Calculated properties

At the r2SCAN+D3(BJ) level, Hf4Ni4BiSb3 in P21/m shows a volumetric mass density of 10.15 g/cc, an average nearest-neighbour interatomic distance of 2.561 Å, a unit-cell edge length a of 8.085 Å, a length of lattice vector b of 6.311 Å, a unit cell dimension c of 10.57 Å and a β (conventional cell) of 112.4 deg. At the r2SCAN meta-GGA level, Ti2Si in I4/mcm shows a volumetric mass density of 4.444 g/cc, an average nearest-neighbour interatomic distance of 2.573 Å, a unit-cell edge length a of 6.134 Å, a unit cell dimension c of 4.919 Å and an avg. NN distance at the Si site (10 neighbors) of 2.595 Å. According to r2SCAN meta-GGA, rhombohedral Ga5Al2As3Sb4 in R3m, No. 160 has a volumetric mass density of 5.023 g/cc, an average nearest-neighbour interatomic distance of 2.537 Å, a unit-cell edge length a of 4.209 Å, a unit cell dimension c of 72.05 Å and an avg. NN distance at the As site (4 neighbors) of 2.522 Å. At the r2SCAN meta-GGA level, monoclinic La6BiSbSe6 in Cm, No. 8 shows a volumetric mass density of 5.322 g/cc, an average nearest-neighbour interatomic distance of 3.023 Å, a unit-cell edge length a of 15.72 Å, a length of lattice vector b of 4.520 Å, a unit cell dimension c of 15.45 Å and a β (conventional cell) of 111.5 deg. According to HSE06+D3, Ne in Im-3m (+2% biaxial strain in the (001) plane) (remark: doubtful: two programs disagree under rVV10) has a volumetric mass density of 1.853 g/cc, an average nearest-neighbour interatomic distance of 2.866 Å, a smallest first-neighbour distance of neon of 2.866 Å, a d_max from Ne to its first coordination shell of 2.866 Å and an ε⊥ (normal to the (001) plane) of -4.134 %. Measurements on unstrained Ne (solid, Fm-3m) find a density of 1442 kg/m³ (solid just below freezing point). According to r2SCAN meta-GGA, Au2CdZn in I4/mmm has a volumetric mass density of 13.66 g/cc, an average nearest-neighbour interatomic distance of 2.828 Å and a minimum nearest-neighbour distance for Au of 2.828 Å. At the HSE06 hybrid DFT level, orthorhombic KLiNb2O6 in Amm2, No. 38 shows a volumetric mass density of 4.320 g/cc, an average nearest-neighbour interatomic distance of 1.959 Å, a unit-cell edge length a of 7.797 Å, a length of lattice vector b of 5.605 Å, a unit cell dimension c of 5.768 Å and an avg. NN distance at the Li site (12 neighbors) of 2.776 Å. At the r2SCAN meta-GGA level, CsNiS2 in Immm shows a volumetric mass density of 3.830 g/cc, an average nearest-neighbour interatomic distance of 2.477 Å, a unit-cell edge length a of 5.527 Å, a length of lattice vector b of 6.984 Å, a unit cell dimension c of 11.49 Å and an avg. NN distance at the Ni site (4 neighbors) of 2.150 Å. According to HSE06+D3, monoclinic C14H20CuF12N2O2 in P2/c, No. 13 (at 1.5 GPa) has a volumetric mass density of 2.027 g/cc, an average nearest-neighbour interatomic distance of 1.200 Å, a smallest first-neighbour distance of nitrogen of 1.016 Å, a d_max from N to its first coordination shell of 1.016 Å and a relative volume change of -9.311 %. At the r2SCAN meta-GGA level, Ag2Ga2Se3S in Fmm2 shows a volumetric mass density of 6.095 g/cc, an average nearest-neighbour interatomic distance of 2.536 Å, a unit-cell edge length a of 6.156 Å, a length of lattice vector b of 10.73 Å, a unit cell dimension c of 10.29 Å and an avg. NN distance at the Ag site (10 neighbors) of 3.136 Å. At the r2SCAN meta-GGA level, AlNi7 in P2/m shows a volumetric mass density of 8.401 g/cc, an average nearest-neighbour interatomic distance of 2.459 Å, a unit-cell edge length a of 4.234 Å, a length of lattice vector b of 2.535 Å, a unit cell dimension c of 8.228 Å and a β (conventional cell) of 101.5 deg. According to r2SCAN+D3(BJ), SnPt2S2Se4 in P-3m1 has a volumetric mass density of 7.455 g/cc, an average nearest-neighbour interatomic distance of 2.532 Å, a unit-cell edge length a of 3.703 Å, a unit cell dimension c of 16.68 Å and an avg. NN distance at the Sn site (6 neighbors) of 2.584 Å. At the DFT (PBEsol) level, tetragonal WMn2Ge in P4/mmm, No. 123 shows a volumetric mass density of 12.25 g/cc, an average nearest-neighbour interatomic distance of 2.519 Å, a unit-cell edge length a of 2.964 Å, a unit cell dimension c of 5.652 Å and an avg. NN distance at the Ge site (14 neighbors) of 2.685 Å. According to r2SCAN meta-GGA, rhombohedral HgTl4P4Te in R3m, No. 160 has a volumetric mass density of 7.244 g/cc, an average nearest-neighbour interatomic distance of 2.619 Å, a unit-cell edge length a of 4.330 Å, a unit cell dimension c of 53.77 Å and an avg. NN distance at the Tl site (4 neighbors) of 2.650 Å. At the DFT (PBEsol) level, cubic Mn4Ru8SbAs3 in Pm-3m, No. 221 (-2.25% uniaxial strain along [001]) shows a volumetric mass density of 10.58 g/cc, an average nearest-neighbour interatomic distance of 2.568 Å, a smallest first-neighbour distance of ruthenium of 2.538 Å, a d_max from Ru to its first coordination shell of 3.104 Å and an average transverse strain of 0.787 %. According to r2SCAN meta-GGA, cubic Ti2Pt6B in Fm-3m, No. 225 has a volumetric mass density of 15.98 g/cc, an average nearest-neighbour interatomic distance of 2.265 Å, a unit-cell edge length a of 8.097 Å and an average distance from the Pt site to its first coordination shell of 2.093 Å. At the DFT (PBEsol) level, orthorhombic MoWAl2Co4 in Amm2, No. 38 shows a volumetric mass density of 9.659 g/cc, an average nearest-neighbour interatomic distance of 2.441 Å, a unit-cell edge length a of 4.108 Å, a length of lattice vector b of 5.241 Å, a unit cell dimension c of 9.096 Å and an avg. NN distance at the Al site (12 neighbors) of 2.601 Å. According to r2SCAN meta-GGA, Ru2FeNiAl4 in P4mm has a volumetric mass density of 6.898 g/cc, an average nearest-neighbour interatomic distance of 2.525 Å, a unit-cell edge length a of 3.005 Å, a unit cell dimension c of 11.32 Å and an avg. NN distance at the Fe site (14 neighbors) of 2.703 Å. At the r2SCAN+rVV10 level, HfZrTiWS8 in P2/m shows a volumetric mass density of 5.146 g/cc, an average nearest-neighbour interatomic distance of 2.455 Å, a unit-cell edge length a of 6.038 Å, a length of lattice vector b of 3.473 Å, a unit cell dimension c of 11.66 Å and a β (conventional cell) of 90.22 deg. According to rev-vdW-DF2, monoclinic Sb2O3 in P2_1/c, No. 14 has a volumetric mass density of 5.593 g/cc, an average nearest-neighbour interatomic distance of 2.004 Å, a unit-cell edge length a of 8.226 Å, a length of lattice vector b of 4.670 Å, a unit cell dimension c of 10.51 Å and a β (conventional cell) of 121.0 deg. In the lab, Sb2O3 (phase not stated) shows a density of 5.5 g/cm³ (specific gravity, commercial pigment or extender grade). At the HSE06 hybrid DFT level, monoclinic Zn3Pb5S8 in Pm, No. 6 shows a volumetric mass density of 5.706 g/cc, an average nearest-neighbour interatomic distance of 2.496 Å, a unit-cell edge length a of 8.516 Å, a length of lattice vector b of 3.982 Å, a unit cell dimension c of 13.44 Å and a β (conventional cell) of 108.1 deg. At the r2SCAN meta-GGA level, Pt3Ag2Cu2 in I4mm shows a volumetric mass density of 14.93 g/cc, an average nearest-neighbour interatomic distance of 2.661 Å, a unit-cell edge length a of 2.789 Å, a unit cell dimension c of 26.53 Å and an avg. NN distance at the Pt site (12 neighbors) of 2.770 Å. According to r2SCAN meta-GGA, trigonal NbMoCdC in P-3m1, No. 164 has a volumetric mass density of 8.563 g/cc, an average nearest-neighbour interatomic distance of 2.356 Å, a unit-cell edge length a of 3.125 Å, a unit cell dimension c of 14.37 Å and an avg. NN distance at the Cd site (12 neighbors) of 3.082 Å. According to r2SCAN meta-GGA, hexagonal LiAl2B6 in P6/mmm, No. 191 has a volumetric mass density of 2.786 g/cc, an average nearest-neighbour interatomic distance of 1.939 Å, a unit-cell edge length a of 5.190 Å, a unit cell dimension c of 3.214 Å and an avg. NN distance at the Li site (12 neighbors) of 2.360 Å.